α-MoSi2 in I4/mmm, (101) surface by r²SCAN -> work function Φ 5.07 eV [experimental value: MoSi2 (I4/mmm): work function 4.73 eV]